First-principles data

one H2O molecule on free-standing monolayer 1H-MoS2 with two S vacancies, one in each face and as close as they can be, physically adsorbed
functional: HSE06-D3(BJ) on r2SCAN+rVV10 geometries
remark: the molecule can also react with the sheet
calculated occupied–unoccupied gap at the Brillouin-zone centre (79-atom periodic sheet): 1.69 eV